First-principles data

Y3ZrN4 in C2/m, No. 12 by r²SCAN → bulk modulus 191 GPa
KPrTe2(0001) surface in R-3m, No. 166 by r2SCAN+rVV10 → surface energy 0.48 J/m2
Hf2B3 in Cmcm, No. 63, Co_i by r²SCAN (remark: with one B atom pushed out of its site, with the framework broken) → binding energy of one added Co atom -4.73 eV
lithium zirconium nitride (Li2ZrN2) in P-3m1, No. 164 by r²SCAN → shear modulus 122 GPa, Young's modulus 285 GPa
LiBiS2 in R-3m by an optimally tuned hybrid (PBE-based, with a spin-orbit correction) → calculated excess of the least direct gap over the band gap, by the optimally tuned hybrid 0.00 eV
PdCu6 in R-3m, No. 166 by r2SCAN-L → magnetic moment 0.00 μB/atom
Sc11Nb3O24 in P1 by r2SCAN+rVV10 → bulk modulus 185 GPa
Nb2PdSn in Immm by r2SCAN, for its lowest face → surface energy 1.62 J/m², work function 4.30 eV
La2Zn6Si3 in P-62m, No. 189 by r²SCAN → shear modulus 62 GPa, Young's modulus 151 GPa
Cu3VS4 in P-43m by HSE06 → formation energy -0.72 eV/atom
Hg2GeTe4 in I-42m, (100) surface by r2SCAN+rVV10 → surface energy 0.32 J/m2
Sr8As5Cl in I-4, No. 82 by r2SCAN+rVV10 → bulk modulus 38 GPa